crystal & space group & case & functional & remark & change in the rigid work of separation per Ti atom (from the pure crystal's) [eV] & peak traction (in rigid separation, estimated at r2SCAN's peak opening) [GPa] & relative change in the peak traction (from the pure crystal's, estimated at r2SCAN's peak opening) [%] \\
\hline
molybdenum disilicide & I4/mmm & brittle cleavage along a (001) sheet of Ti solutes occupying Mo lattice sites, C11b structure, 2.44 Ti per nm² or 1 per 4 primitive cells of the plane, neutral cell, cut between atomic planes 1.33 Å apart, with Si outermost on both sides & PBEsol on rescaled r2SCAN geometries & not checked against measurements & -0.43 & 34.3 & -4.3 \\